First-principles data

crystal  space group  system  theory  remark  result
InGaAl2P4  R3m  neutral Ga vacancy, 32-atom cell  PBE0  doubtful: the moment doesn't fit the electron count, so bands are partly filled on this k-mesh  computed widest band gap in the vicinity of the Fermi level 0.970 eV; computed occupied-unoccupied gap 0.000 eV; total spin moment ms of the cell 1.5 μB; maximum local spin moment 0.316 μB
Y3Mn3S8  R-3m, #166  -  HSE06  not the ground state  electronic density of states near the Fermi level (within about 0.4 eV) 0.134 states/eV per atom; spin polarisation in the vicinity of the Fermi level 100 %; maximum local spin moment 4.378 μB
NiCuAl2(110) slab  Fm-3m, #225  8.2 Å film  vdW-DF2  doubtful  electronic density of states near the Fermi level (within about 0.2 eV) 0.361 states/eV per atom
La2SiO5  P21/c, #14  Hf_La (7-fold site), 1 in 8  AM05  -  total spin moment ms of the cell 1 μB; maximum local spin moment 0.185 μB